Calculated properties

r²SCAN+rVV10//rev-vdW-DF2 gives the NbF5* → NbF4* + F* step on NbSi2(10-12) with Si termination and 13.7 F per nm² preadsorbed (1.53 nm² cell) (remark: the same calculation in rev-vdW-DF2 missed its lab check on clean surfaces' barriers; the surface itself rearranges; an adsorbed state may be short-lived; it may split as it lands; the layer rearranges into a higher form than its reference, and a lower one may exist; may include a further rebuilding of the surface; no saddle, and the path may rise further) an energy of the proposed path's top above the adsorbed reactant of 2.24 eV.
rev-vdW-DF2 predicts that the reaction Al(C2H5)2(acac)* → Al(C2H5)2* + acac* on Al-terminated Ni2Al3(10-11) (acac: acetylacetonate) (remark: this method missed its lab check; no saddle was found on the path) has an energy of the proposed path's top above the adsorbed reactant of 1.07 eV and an energy of the proposed path's top relative to the gas-phase reactant of -1.70 eV.
r²SCAN+rVV10//rev-vdW-DF2 gives H2* dissociation to 2 H* on Rh(211) + 2.2 MeCp/nm² (1.78 nm² cell) (remark: the same calculation in rev-vdW-DF2 missed its lab check on clean surfaces' barriers; an adsorbed state may be short-lived; it may split as it lands; no saddle, as the path falls straight to the products; the slab's lower magnetic state isn't used) an energy of the proposed path's top above the adsorbed reactant of 0.02 eV.
rev-vdW-DF2 gives the reaction Ir(EtCp)(chd)* → Ir(EtCp)* + chd* on Ir(211) (chd: 1,3-cyclohexadiene) (remark: this method missed its lab check; an adsorbate's ring lies on the surface, and has nearly left its metal; no saddle was found on the path) an energy of the proposed path's top above the adsorbed reactant of 0.78 eV.
RPBE//rev-vdW-DF2 predicts that the reaction Cu(CH3C(O)CHC(CH2)O)* → Cu* + CH3C(O)CHC(CH2)O* on Al/Cu-terminated θ-CuAl2(101) (remark: no saddle, as the path falls straight to the products) has an energy of the proposed path's top above the adsorbed reactant of 0.13 eV.
RPBE//rev-vdW-DF2 gives the reaction AlH2(EtCp)* → AlH2* + (EtCp)* on Al-terminated NiAl(100) (remark: an adsorbate's ring lies on the surface, and has nearly left its metal; the barrier may be far too high, as the top wasn't joined to the reactant; no saddle, as the path falls straight to the products) an energy of the proposed path's top above the adsorbed reactant of 0.25 eV.
rev-vdW-DF2 predicts that the reaction SiH3SiH2* → SiH3* + SiH2* on Si-terminated IrSi(011) (axes b < a < c) precovered with 10.2 F per nm² (1.57 nm² cell) (remark: this method missed its lab check on clean surfaces' barriers; the surface itself rearranges; the layer rearranges into a lower form than its reference; an adsorbed state may be short-lived; the layer has a lower arrangement that the search missed; counts from the reactant's rearranged layer; the top may be too high, as its layer is in a higher form than the reactant's; the search may have missed a lower arrangement of the layer; may include a further rebuilding of the surface; the barrier may be far too high, as the top wasn't joined to the reactant; no saddle, as the path falls straight to the products) has an energy of the proposed path's top above the adsorbed reactant of 1.54 eV.
rev-vdW-DF2 gives the reaction Ni(CH3N(CH3)CH2C(CH3)O)(dmap)* → Ni(dmap)* + CH3N(CH3)CH2C(CH3)O* on Ni(111) (dmap: 1-dimethylamino-2-propoxide) (remark: this method missed its lab check; no saddle was found on the path) an energy of the proposed path's top above the adsorbed reactant of 0.61 eV.
optB88-vdW//rev-vdW-DF2 gives the reaction Al(CH3CH(CH2)CH3)2Cl* → Al(CH3CH(CH2)CH3)Cl* + CH3CH(CH2)CH3* on Al-terminated D023-ZrAl3(110) (remark: the same calculation in rev-vdW-DF2 missed its lab check; no saddle, as the path falls straight to the products; the top lies below the separated reactants or products) an energy of the proposed path's top above the adsorbed reactant of -0.06 eV and an energy of the proposed path's top relative to the gas-phase reactant of -1.74 eV.
r²SCAN+rVV10//rev-vdW-DF2 gives SiH4(a) → SiH3(a) + H(a) on Si-terminated CoSi2(111) predosed to a coverage of 5.4 Co atoms/nm² (1.12 nm² cell) (remark: the same calculation in rev-vdW-DF2 missed its lab check on clean surfaces' barriers; may include the slab's own magnetism; an adsorbed state may be short-lived; it may split as it lands; no saddle was found on the path; the top lies below the separated reactants or products) an energy of the proposed path's top above the adsorbed reactant of -0.15 eV.
optB88-vdW//rev-vdW-DF2 gives RuCl4* dissociation to RuCl3* + Cl* on the Ru/Si termination of CsCl-type RuSi(110), Si-precovered at 14.4 nm⁻² (0.97 nm² cell) (remark: the same calculation in rev-vdW-DF2 missed its lab check on clean surfaces' barriers; no saddle was found on the path; further bonds break past the saddle) an energy of the proposed path's top above the adsorbed reactant of 2.96 eV and an energy of the proposed path's top relative to the gas-phase reactant of -1.27 eV.
rev-vdW-DF2 predicts that the reaction SiH3N(CH3)2* → SiH2N(CH3)2* + H* on Si-terminated TaSi2(10-12) precovered with 3.9 N(CH3)2 per nm² (1.53 nm² cell) (remark: this method missed its lab check on clean surfaces' barriers; an adsorbed state may be short-lived; it may split as it lands; the layer rearranges into a higher form than its reference, and a lower one may exist; no saddle, as the path falls straight to the products; the top lies below the separated reactants or products) has an energy of the proposed path's top above the adsorbed reactant of -0.03 eV.
r²SCAN+rVV10//rev-vdW-DF2 predicts that the reaction Ru(EtCp)(dmpd)* → Ru(cyclo[C(CH2CH3)CCHCHCH])(dmpd)* + H* on Ru(10-15) (dmpd: 2,4-dimethylpentadienyl) (remark: the same calculation in rev-vdW-DF2 missed its lab check; the barrier may be far too high, as the path may not begin at the reactant's lowest pose; no saddle, as the path falls straight to the products) has an energy of the proposed path's top above the adsorbed reactant of 0.39 eV and an energy of the proposed path's top relative to the gas-phase reactant of -4.31 eV.
optB88-vdW//rev-vdW-DF2 gives the SiH2I2* → SiH2I* + I* step on a NiSi(111) slab with Ni/Si termination and 1.9 acac per nm² already adsorbed (1.54 nm² cell, acac: acetylacetonate) (remark: the same calculation in rev-vdW-DF2 missed its lab check on clean surfaces' barriers; no saddle was found on the path) an energy of the proposed path's top above the adsorbed reactant of 0.21 eV and an energy of the proposed path's top above the separately adsorbed products of 1.38 eV.
RPBE//rev-vdW-DF2 gives the reaction Zr(N(CH3)2)3(Cp)* → Zr(CH3NCH2)(N(CH3)2)2(Cp)* + H* on Si-terminated ZrSi2(021) (axes c < a < b) (remark: no saddle was found on the path; the reactant is unbound in this method, so this means little) an energy of the proposed path's top above the adsorbed reactant of 1.17 eV.
optB88-vdW//rev-vdW-DF2 predicts that *BHF2 → *BF2 + *H over Pt(111) (remark: the same calculation in rev-vdW-DF2 missed its lab check; no saddle was found on the path; the top lies below the separated reactants or products) has an energy of the proposed path's top above the adsorbed reactant of -0.06 eV and an energy of the proposed path's top relative to the gas-phase reactant of -0.20 eV.
optB88-vdW//rev-vdW-DF2 gives the reaction Ti(CH3)Cl3* → Ti(CH3)Cl2* + Cl* on Al-terminated γ-TiAl(110) precovered with 6.6 C2H5 per nm² (1.37 nm² cell) (remark: the same calculation in rev-vdW-DF2 missed its lab check on clean surfaces' barriers; the surface itself rearranges; an adsorbed state may be short-lived; the barrier may be far too high, as the path may not begin at the reactant's lowest pose; the layer rearranges into a higher form than its reference, and a lower one may exist; may include a further rebuilding of the surface; the barrier may be far too high, as the top wasn't joined to the reactant; no saddle, as the path falls straight to the products) an energy of the proposed path's top above the adsorbed reactant of 1.83 eV.
r²SCAN+rVV10//rev-vdW-DF2 predicts that the reaction AlH2(Me-amd)* → AlH(Me-amd)* + H* on Al/Sc-terminated Al3Sc(111) (Me-amd: N,N'-dimethylacetamidinate) (remark: the same calculation in rev-vdW-DF2 missed its lab check; no saddle, as the path falls straight to the products; the top lies below the separated reactants or products) has an energy of the proposed path's top above the adsorbed reactant of -0.07 eV.
rev-vdW-DF2 gives bond scission in SiBr2CH3* yielding SiBrCH3* + Br* on hexagonal MoSi2(10-11) terminated by Si atoms (remark: this method missed its lab check; no saddle, as the path falls straight to the products) an energy of the proposed path's top above the adsorbed reactant of 0.02 eV.
r²SCAN+rVV10//rev-vdW-DF2 predicts that the reaction Co(CO)3(NO)* → Co(CO)2(NO)* + CO* on Co/Si-terminated CoSi(100) precovered with 4.3 I per nm² (1.17 nm² cell) (remark: the same calculation in rev-vdW-DF2 missed its lab check on clean surfaces' barriers; the surface itself rearranges; an adsorbed state may be short-lived; the barrier may be far too high, as the top wasn't joined to the reactant; no saddle, as the path falls straight to the products; the slab's lower magnetic state isn't used) has an energy of the proposed path's top above the adsorbed reactant of 0.78 eV.
r²SCAN+rVV10//rev-vdW-DF2 gives SiHCl3(ads) → SiCl3(ads) + H(ads) on C54 TiSi2(111) (Si termination, C6H6 precoverage 1.7 nm⁻²) (1.82 nm² cell) (remark: the same calculation in rev-vdW-DF2 missed its lab check on clean surfaces' barriers; an adsorbed state may be short-lived; no saddle, as the path falls straight to the products) an energy of the proposed path's top above the adsorbed reactant of 0.03 eV.
rev-vdW-DF2 gives the reaction AlH(CH3)I* → Al(CH3)I* + H* on Al/Cu-terminated η2-CuAl(001) (axes b < c < a) (remark: this method missed its lab check; no saddle was found on the path) an energy of the proposed path's top above the adsorbed reactant of 0.56 eV and an energy of the proposed path's top relative to the gas-phase reactant of -1.63 eV.
RPBE//rev-vdW-DF2 predicts that the reaction Zn(N(CH3)2)(C2H5)* → Zn(C2H5)* + N(CH3)2* on W(110) (remark: no saddle, as the path falls straight to the products; the top lies below the separated reactants or products) has an energy of the proposed path's top above the adsorbed reactant of -0.01 eV and an energy of the proposed path's top relative to the gas-phase reactant of -1.42 eV.
RPBE//rev-vdW-DF2 predicts that the reaction Si3H8* → SiH3SiH2* + SiH3* on Si-terminated MnP-type RhSi(011) (axes b < a < c) precovered with 4.4 CH2CHCH2 per nm² (1.58 nm² cell) (remark: no saddle, and the path may rise further; the reactant is unbound in this method, so this means little) has an energy of the proposed path's top above the adsorbed reactant of 2.76 eV.
RPBE//rev-vdW-DF2 predicts that the reaction SiI2CH3* → SiICH3* + I* on Si/Ti-terminated Ti5Si3(0001) (remark: the program warned about an electronic state; no saddle was found on the path) has an energy of the proposed path's top above the adsorbed reactant of 0.59 eV.
RPBE//rev-vdW-DF2 gives Al(CH3)ClF* dissociation to Al(CH3)Cl* + F* on the RuAl(110) surface exposing both Al and Ru (remark: no saddle was found on the path; the top lies below the separated reactants or products) an energy of the proposed path's top above the adsorbed reactant of 0.58 eV and an energy of the proposed path's top relative to the gas-phase reactant of -0.43 eV.